| Formula | Space group | System | Theory | Electron work function [eV] |
|---|---|---|---|---|
| Ca3Ag2Ge4(010) surface | #12 | 4.4 Å thick layer | BEEF-vdW | 3.6 |
| Rh2ZnGe | Fm-3m | (110) surface, 6.3 Å film | HSE12s | 4.6 |